Simulation summary

When the I1 stacking fault on (0001) in Hf [P63/mmc] (under 2% compressive biaxial strain in the plane) is calculated with r2SCAN (remark: rough), the normal displacement across the fault (positive for expansion) is 0.05 Å.